## cubic VC (space group Fm-3m), in tension along [111], other stresses relaxed
DFT-r2SCAN results
remark: run without spin, though a magnetic state lies lower at the highest stress
lowest phonon frequency (over a small supercell's wavevectors without the translations, negative if imaginary, at 5% tensile strain): 3.67 THz
lowest phonon frequency (over a small supercell's wavevectors without the translations, negative if imaginary, at 7.5% tensile strain): 2.57 THz

## W (space group Pm-3n), A15 structure, in shear on (011) along [100], other stresses relaxed
DFT-r2SCAN results
lowest phonon frequency (over a small supercell's wavevectors without the translations, negative if imaginary, at 24.5% shear strain): 0.83 THz